We ran DFT (PBEsol) on the V_N^0 defect (site 1 of 2) in Nb4CN2 (I-4m2, no. 119) (35-atom simulation cell, with respect to the elemental phases) and found that its formation energy E_f is 2.44 eV. We ran SevenNet-l3i5 (machine-learned potential) on a neutral Zr-on-Hf antisite in HfZrN2 (P-3m1) (32-atom cell, from the pure elements) and found that its formation energy E_f is 0.17 eV. When the Si_i^0 defect in barium disilicide (BaSi2) (P6/mmm, no. 191) (supercell of 36 atoms, under barium-rich conditions) is calculated with r2SCAN+D3(BJ) (remark: doubtful: it includes the strain energy of another functional's geometry), the formation energy E_f is 4.89 eV. We ran r2SCAN meta-GGA on the W_Mo^0 defect in WMo2TaN4 (P-6m2, no. 187) (32-atom simulation cell, with respect to the elemental phases) and found that its formation energy E_f is 0.56 eV.